| formula | space group | system | method | result |
|---|---|---|---|---|
| BaPbTa2O6 | P4/mmm | +2% biaxial strain in the (001) plane, other dimensions held | v2-sregTM | DOS near EF (about ±0.2 eV) 0.363 states/eV per atom |
| Sb2Ga2Se3Te3 | P2/m | sheared by +1.8% between the [010] and [100] axes | rev-vdW-DF2 | DOS near EF (about ±0.2 eV) 0.357 states/eV per atom; total energy per atom referenced to zero strain 0.696 meV/atom; σ_shear 0.441 GPa |
| CoMnP | P-62m | at the lattice parameters of MnRhP | HSE06 hybrid DFT | DOS near EF (about ±0.2 eV) 0.226 states/eV per atom; spin polarization around the Fermi energy 97.82 %; largest local spin magnetic moment μ_spin 4.186 μ_B |
| PbSn2Ti3Zr3 | P-62m | - | HSE06 hybrid DFT | DOS near EF (about ±0.2 eV) 0.489 states/eV per atom |